Computed values

| Formula | Case | Functional | Remark | Log10 of the net rate per site in s⁻¹, ignoring competing reactions (150 °C) | Log10 of the net rate per site in s⁻¹, ignoring competing reactions (250 °C) | Log10 of the net rate per site in s⁻¹, ignoring competing reactions (350 °C) | Log10 of the net rate per site in s⁻¹, ignoring competing reactions (450 °C) |
|---|---|---|---|---|---|---|---|
| TiN(111), with a full layer of O in the places of the next N, and H on one O in three, carrying the product of O-H* + Mo(NMe2)4 → O-Mo(NMe2)3* + HNMe2 | reaction Mo(NMe2)3* + H2 → MoH(NMe2)2* + HNMe2, 0.93 nm² surface unit cell, gas-phase pressure of 10 Pa | transition-state theory on optB88-vdW//r2SCAN+rVV10 | not checked against measurements; the precursor's own reaction is doubtful | -16.7 | -12.9 | -10.4 | -8.5 |